Computed values

Within r2SCAN+rVV10, CsCrCl3 (Pm-3m) is found to have an energy of formation of -1.89 eV/atom. Within r2SCAN, CeNi3B2 (P6/mmm) is found to have an energy of formation of -0.38 eV/atom. Within HSEsol, NaLi2Bi (Fm-3m) is found to have an energy of formation of -0.60 eV/atom. CsBaAsS4 (P2_1/m) was studied in PBE, where its energy of formation equals -1.08 eV/atom. Within PBE, MgBrF5 (Imma) is found to have an energy of formation of -2.00 eV/atom. K3WO3F3 (I4mm) was studied in r2SCAN+rVV10, where its energy of formation equals -2.72 eV/atom. AlP (Cmc2_1) was studied in HSEsol, where its energy of formation equals -0.65 eV/atom. Measurements on AlP (cubic, F-43m) find a formation enthalpy of -164.4 kJ/mol (298 K). Within HSE06+D3, LiOH·H2O (C2/m) is found to have an energy of formation of -1.39 eV/atom. As measured, it has a formation enthalpy of -788.3 kJ/mol for LiOH(H2O) (298 K). Within r2SCAN, Na5Fe4O8 (P1) is found to have an energy of formation of -1.64 eV/atom. Within r2SCAN+rVV10, Cu2(CO3)Br2 (P2/c) is found to have an energy of formation of -0.84 eV/atom. AgPaO3 (I4_1/amd) was studied in PBE, where its energy of formation equals -2.44 eV/atom. Rb2Au3As2 (P-3m1) was studied in r2SCAN+rVV10, where its energy of formation equals -0.39 eV/atom.